At the harmonic transition-state theory on optB88-vdW//rev-vdW-DF2 level, CH3C(O)2CHC(O)O* dissociation to CH3C(O)2CHCO* + O* at the (100) surface of rhodium (remark: the same calculation in rev-vdW-DF2 missed its lab check on barriers) shows a log10(k_1/s⁻¹), forward step, T = 200 °C of 2.9, a log10(k_1/s⁻¹), forward step, T = 300 °C of 4.7, a log10(k_1/s⁻¹), forward step, T = 400 °C of 6.1 and a log10 of the reverse rate constant in s⁻¹ at 300 °C, per site at unit coverages of 2.8. According to PBEsol on r2SCAN+rVV10 geometries, the Mo(110)/wz-Al0.67Sc0.33N(0001)/Mo(110) heterostructure under short-circuit conditions (8 cation planes thick, ordered alloy with zigzag chains of the rarer cation, bcc Mo strained to fit the film, abrupt single-domain model, with Ru in place of the metal of the electrode's first plane at its top interface, polarized away from the top interface) (remark: not checked against measurements; an electrode reconstructed) has a top-interface electron Schottky barrier shift with respect to the unmodified interface of 0.47 eV. At the r2SCAN+rVV10 level, the reaction O-H* + Ge2H6 → O-GeH3* + GeH4 (first ligand exchange; GeH3 = germyl) on α-cristobalite SiO2(101) with 4.9 single silanols per nm² (1.63 nm² cell) shows a ZPE contribution to E_a (from the adsorbed state) of -0.05 eV, a zero-point energy correction to the transition-state energy relative to the separated reactants of -0.03 eV, a change in zero-point energy upon adsorption, before any reaction of 0.02 eV and a reaction zero-point energy change ΔZPE (infinitely separated reactants to infinitely separated products) of -0.06 eV. At the r2SCAN with HSE06 band edges level, Ru on In's site in InAlP2 in P-4m2 (remark: less sure for a partly filled d or f shell) shows a (1+/0) thermodynamic transition level above the valence band edge of 0.94 eV, a (1+/0) thermodynamic transition level below the conduction band edge of 1.33 eV, a (0/1-) thermodynamic transition level above the valence band edge of 1.53 eV and a (0/1-) thermodynamic transition level below the conduction band edge of 0.74 eV. According to harmonic transition-state theory on r2SCAN+rVV10//rev-vdW-DF2, the reaction Ru(C2H5)F4* → RuF4* + C2H5* on Al/Ru-terminated RuAl(110) (remark: the same calculation in rev-vdW-DF2 missed its lab check on barriers; the energy of spin polarization is rev-vdW-DF2's; only an estimate, as no saddle converged; the slab's lower magnetic state isn't used) has a log10 of the reverse rate constant in s⁻¹ at 300 °C, per site at unit coverages of -2.2. According to PBEsol on r2SCAN geometries, an extra yttrium atom in organosilicate glass (SiCOH) in which every Si bears one methyl group (mean over the most stable site of each cell) (remark: not checked against measurements; the glass is a bond-switching model) has a (2+/1+) thermodynamic transition level above the valence band edge of 0.76 eV and a (1+/0) thermodynamic transition level above the valence band edge of 4.43 eV. According to PBEsol on HSE06 geometries, F on O's site next to Zr on Hf's site in HfO2 in Pca21 (charge 0, spin 1/2, on the O site with 3 Hf at a mean 2.10 Å, about C1 symmetry, nucleus: Hf with 7 O at 2.04 to 2.26 Å, 3.48 Å from the atom with the most spin) (remark: the electron may be partly the host's own) has a N↑ − N↓ in the atom's Voronoi cell of 0.010 electrons. At the LDA on r2SCAN+rVV10 geometries level, a wurtzite ZnO (10-10) slab model (space group P63mc, 6 cation layers, no substrate) (2×1 supercell, non-passivated, 1 In_Zn and 1 N_O in each 34 Å² cell, dopants placed in the second cation layer) (remark: not checked against measurements) shows a solution energy (taking up bixbyite In2O3 and NH3 and giving off wurtzite ZnO and H2O) of 1.858 eV per In and a change in vacuum-level offset upon doping (face nearer the dopants minus far face) of -0.01 eV.